r2SCAN meta-GGA gives hexagonal Mg3CuAg2In3 intermetallic (P-62m) an avg. Bader charge (Mg) of 1.55 e, an avg. Bader charge (Cu) of -0.74 e, an avg. Bader charge (Ag) of -1.32 e and an avg. Bader charge (In) of -0.42 e.
r2SCAN meta-GGA predicts that TiTa5W2 (I4/mmm) has an avg. Bader charge (Ti) of 1.08 e, an avg. Bader charge (Ta) of 0.11 e and an avg. Bader charge (W) of -0.82 e.
r2SCAN meta-GGA predicts that hexagonal Hf3Ir2Sn3 intermetallic (P-62m) has an avg. Bader charge (Hf) of 1.61 e, an avg. Bader charge (Ir) of -1.81 e and an avg. Bader charge (Sn) of -0.40 e.
r2SCAN+rVV10 gives monoclinic KBr2Cl6 (C2/c) an avg. Bader charge (K) of 0.87 e, an avg. Bader charge (Br) of 0.32 e and an avg. Bader charge (Cl) of -0.25 e.
r2SCAN+rVV10 gives orthorhombic CoTa2S5 (cobalt tantalum sulfide) (Cmcm) an avg. Bader charge (Co) of 0.38 e, an avg. Bader charge (Ta) of 2.03 e and an avg. Bader charge (S) of -0.89 e.
r2SCAN meta-GGA gives monoclinic HfCu3Zn intermetallic (P2_1/m) an avg. Bader charge (Hf) of 1.62 e, an avg. Bader charge (Cu) of -0.54 e and an avg. Bader charge (Zn) of 0.01 e.
r2SCAN+rVV10 gives orthorhombic Rb2PdBr2Cl2 (Cmmm) an avg. Bader charge (Rb) of 0.86 e, an avg. Bader charge (Pd) of 0.54 e, an avg. Bader charge (Br) of -0.52 e and an avg. Bader charge (Cl) of -0.60 e.
r2SCAN meta-GGA gives tetragonal PdTiO4 (palladium titanium oxide) (I4_1md) an avg. Bader charge (Pd) of 1.59 e, an avg. Bader charge (Ti) of 2.38 e and an avg. Bader charge (O) of -0.99 e.
r2SCAN+rVV10 predicts that monoclinic Rb2Sc2PaTe6 (rubidium scandium protactinium telluride) (C2/m) has an avg. Bader charge (Rb) of 0.79 e, an avg. Bader charge (Sc) of 1.71 e, an avg. Bader charge (Pa) of 1.92 e and an avg. Bader charge (Te) of -1.16 e.
r2SCAN+rVV10 predicts that Sr2U(SeH)Se4 (Cmc21) has an avg. Bader charge (Sr) of 1.52 e, an avg. Bader charge (U) of 1.97 e, an avg. Bader charge (H) of -0.04 e and an avg. Bader charge (Se) of -1.00 e.
r2SCAN meta-GGA gives tetragonal Mg12AgIn3 intermetallic (P4/mmm) an avg. Bader charge (Mg) of 1.12 e, an avg. Bader charge (Ag) of -3.37 e and an avg. Bader charge (In) of -3.35 e.
r2SCAN+rVV10 predicts that orthorhombic InSb3 (indium antimonide) (Amm2) has an avg. Bader charge (In) of 0.48 e and an avg. Bader charge (Sb) of -0.16 e.
r2SCAN+rVV10 predicts that orthorhombic K(H2S)(SH) (Cmc2_1) has an avg. Bader charge (K) of 0.84 e, an avg. Bader charge (H) of 0.04 e and an avg. Bader charge (S) of -0.48 e.
r2SCAN meta-GGA gives orthorhombic SrNiHf2N4 (strontium nickel hafnium nitride) (Cmcm) an avg. Bader charge (Sr) of 1.48 e, an avg. Bader charge (Ni) of 0.74 e, an avg. Bader charge (Hf) of 2.36 e and an avg. Bader charge (N) of -1.73 e.
r2SCAN meta-GGA gives orthorhombic Ba2Ag4Sn5 intermetallic (Immm) an avg. Bader charge (Ba) of 1.24 e, an avg. Bader charge (Ag) of -0.34 e and an avg. Bader charge (Sn) of -0.23 e.
r2SCAN+rVV10 predicts that C12H14N2O8S2 (P21/c) has an avg. Bader charge (C) of 0.22 e, an avg. Bader charge (H) of 0.13 e, an avg. Bader charge (O) of -1.21 e, an avg. Bader charge (N) of -1.33 e and an avg. Bader charge (S) of 3.95 e.